| formula | system | functional | remark | result |
|---|---|---|---|---|
| a-InGaZnO<sub>4</sub> at a low density of 5.24 g/cm³ | O atom (bonded to 2 In and 2 Zn; to 2 In and 1 Zn without the defect; 2.48 Å from the defect) at an O vacancy holding one H (charge -1; as H on metal; the missing O was bonded to 1 In, 1 Ga and 1 Zn; nearest metals In at 1.5 Å, Ga at 1.7 Å, Zn at 1.9 Å, Zn at 3.4 Å and Zn at 3.4 Å) | LAK on r²SCAN geometries | such values missed their lab check; a learned potential made the glass; metals trap two of the electrons, and in HSE06 such forms are almost never as stable as charge +1 | oxygen-17 quadrupolar coupling C_Q 3.07 MHz |
| non-crystalline In–Ga–Zn oxide with [In]:[Ga]:[Zn] = 4:2:3 | O atom (bonded to 3 In; 3.17 Å from the defect) at an O vacancy (charge 0; the missing O was bonded to 3 In; nearest metals In at 1.5 Å, In at 2.1 Å, In at 2.5 Å, Zn at 2.8 Å and Zn at 3.3 Å) | DFT-r2SCAN | such values missed their lab check; a learned potential made the glass; the sign means little, as η is near 1 | oxygen-17 quadrupolar coupling C_Q 3.58 MHz; asymmetry η<sub>Q</sub> of the quadrupole coupling tensor 0.97 |
| non-crystalline In–Ga–Zn oxide with [In]:[Ga]:[Zn] = 1:1:2 | O atom (bonded to 2 In and 2 Zn; 2.39 Å from the defect) at an O vacancy holding one H (charge -1; as H on metal; the missing O was bonded to 1 In and 2 Zn; nearest metals Zn at 1.6 Å, Zn at 1.9 Å, In at 2.0 Å, Zn at 3.0 Å and Zn at 3.1 Å) | LAK on r²SCAN geometries | such values missed their lab check; a learned potential made the glass; it may ionize in a larger cell; metals trap two of the electrons, and in HSE06 such forms are almost never as stable as charge +1 | oxygen-17 quadrupolar coupling C_Q -2.10 MHz |
| non-crystalline In–Ga–Zn oxide with [In]:[Ga]:[Zn] = 4:1:1 | O atom (bonded to 2 In and 1 Ga; 3.19 Å from the defect) at an O vacancy holding two H (charge +2; as one H on metal and a hydroxyl; the missing O was bonded to 3 In and 1 Ga; nearest metals In at 2.2 Å, In at 2.2 Å, In at 2.3 Å, Ga at 2.4 Å and In at 3.1 Å) | DFT-r2SCAN | such values missed their lab check; a learned potential made the glass | oxygen-17 quadrupolar coupling C_Q 4.99 MHz; asymmetry η<sub>Q</sub> of the quadrupole coupling tensor 0.42 |
| non-crystalline In–Ga–Zn oxide with [In]:[Ga]:[Zn] = 1:2:1 | O atom (bonded to 1 Ga and 2 Zn; to 1 Ga and 3 Zn without the defect; 3.81 Å from the defect) at an O vacancy (charge +2; the missing O was bonded to 3 Ga; nearest metals Ga at 2.0 Å, Ga at 2.1 Å, Ga at 2.2 Å, Zn at 2.7 Å and Zn at 3.1 Å) | HSE06 on r²SCAN geometries | such values missed their lab check; a learned potential made the glass | oxygen-17 quadrupolar coupling C_Q 3.38 MHz |
| a-InGaO (In:Ga = 1:2) | O atom (bonded to 1 In and 2 Ga; 3.16 Å from the defect) at an O vacancy (charge 0; the missing O was bonded to 2 In and 1 Ga; nearest metals Ga at 1.6 Å, In at 1.9 Å, In at 2.4 Å, Ga at 3.0 Å and Ga at 3.4 Å) | HSE06 on r²SCAN geometries | such values missed their lab check; a learned potential made the glass | oxygen-17 quadrupolar coupling C_Q 5.06 MHz |
| non-crystalline In–Ga–Zn oxide with [In]:[Ga]:[Zn] = 5:1:6 | O atom (bonded to 1 In and 3 Zn at 1.93 to 2.24 Å), sample 3, generated by quenching, no defect introduced | HSE06 on r²SCAN geometries | such values missed their lab check; a learned potential made the glass | oxygen-17 quadrupolar coupling C_Q -2.06 MHz |
| amorphous In-Ga-Zn oxide (In:Ga:Zn = 2:1:2) | O atom (bonded to 1 In, 1 Ga and 2 Zn; 2.81 Å from the defect) at an O vacancy (charge +2; the missing O was bonded to 1 Ga and 3 Zn; nearest metals Ga at 2.1 Å, Zn at 2.2 Å, Zn at 2.3 Å, Zn at 2.7 Å and Zn at 3.2 Å) | HSE06 on r²SCAN geometries | such values missed their lab check; a learned potential made the glass; includes a lasting rearrangement of the glass | oxygen-17 quadrupolar coupling C_Q -2.67 MHz |
| non-crystalline In–Ga–Zn oxide with [In]:[Ga]:[Zn] = 5:1:3 | O atom (bonded to 4 In; 3.91 Å from the defect) at an O vacancy holding one H (charge +1; as H on metal; the missing O was bonded to 3 In and 1 Ga; nearest metals Ga at 1.8 Å, In at 2.2 Å, In at 2.3 Å, In at 2.3 Å and In at 3.4 Å) | DFT-r2SCAN | such values missed their lab check; a learned potential made the glass | oxygen-17 quadrupolar coupling C_Q 2.63 MHz; asymmetry η<sub>Q</sub> of the quadrupole coupling tensor 0.80 |
| a-InZnO (In:Zn = 1:3) | O atom (bonded to 1 In and 2 Zn; 2.90 Å from the defect) at an O vacancy holding one H (charge +1; as H on metal; the missing O was bonded to 1 In and 3 Zn; nearest metals Zn at 2.0 Å, Zn at 2.0 Å, In at 2.4 Å, Zn at 2.4 Å and Zn at 3.2 Å) | HSE06 on r²SCAN geometries | such values missed their lab check; a learned potential made the glass | oxygen-17 quadrupolar coupling C_Q 4.11 MHz |
| non-crystalline In–Ga–Zn oxide with [In]:[Ga]:[Zn] = 3:1:2 | O atom (bonded to 3 In and 1 Zn; 3.17 Å from the defect) at an O vacancy (charge 0; the missing O was bonded to 3 In; nearest metals In at 1.8 Å, In at 1.8 Å, In at 2.1 Å, Ga at 3.6 Å and Zn at 3.7 Å) | LAK on r²SCAN geometries | such values missed their lab check; a learned potential made the glass | oxygen-17 quadrupolar coupling C_Q 1.69 MHz |
| amorphous In-Ga-Zn oxide (In:Ga:Zn = 1:3:2) | O atom (bonded to 1 In, 1 Ga and 1 Zn; 2.94 Å from the defect) at an O vacancy holding two H (charge +2; as one H on metal and a hydroxyl; the missing O was bonded to 2 In, 1 Ga and 1 Zn; nearest metals Ga at 1.7 Å, In at 2.2 Å, Zn at 2.6 Å, In at 2.7 Å and Ga at 3.7 Å) | LAK on r²SCAN geometries | such values missed their lab check; a learned potential made the glass | oxygen-17 quadrupolar coupling C_Q 4.38 MHz |